DFT results

formula & space group & case & functional & remark & result \\
\hline
MoSiC2 & R3m & neutral C-on-Mo antisite, 28-atom cell, from the pure elements & LDA & doubtful: it includes the strain energy of another functional's geometry & defect formation enthalpy ΔH_f 2.23 eV \\
IrPt2PdSi4 & Pm & - & PBE & - & formation energy per atom -0.67 eV atom⁻¹ \\
Hf3S4Se2 & - & neutral Se-site vacancy (site 2 of 2) in a sheet, 27-atom cell & BLYP & - & E_vac − E_F 4.56 eV \\
Al4P2AsSb(11-20) surface & R3m & 10.1 Å film & PBE & - & ionization energy 4.98 eV \\
GaAlAsP & Cm & - & r2SCAN+D4 & - & calculated bandgap energy 1.78 eV \\
CuPt-ordered InGaSb2 & - & neutral Ga-site vacancy, 28-atom cell & PBE & - & calculated energy gap between occupied and unoccupied states 0.000 eV \\
Ca2SrPBi & - & (110)-oriented film, about 9 Å thick (on the ordered crystal's own axes), with Sb for the outermost Bi & PBE+D3 & - & ionization energy 3.56 eV \\
WSSe & P-3m1 & sheet, 2 layers & HSE06@PBE & - & electron affinity χ 3.10 eV \\
PbCdTeSO6 & Pm & - & PBE0@PBE & - & calculated bandgap energy 4.06 eV \\
HfTiGe2Te8 & Cm & 2D sheet, 1 layer & rVV10 & - & electron affinity χ 4.34 eV \\
CuAuSn & I4/mmm & - & PBE & - & formation energy per atom -0.10 eV atom⁻¹ \\
PdAuSn8 & - & (010)-oriented film, about 12 Å thick (on the ordered crystal's own axes), with Bi for the outermost Sn & PBE & - & average nearest-neighbor distance ⟨d_NN⟩ 2.876 Å; thickness excluding van der Waals radii 9.238 Å; first-neighbor distance from a substitutional site to the film's host atoms 2.954 Å \\